Calculated properties

With PBEsol, we obtain for Nb substituting for Ta (site 3 of 4) in Ta4V2C3 in P3m1 (1 in 16) a substitution energy E_sub of 0.17 eV.

With r2SCAN, we obtain for C substituting for N in Sc3AlN2 in P63/mmc (1 in 16) a substitution energy E_sub of 2.78 eV.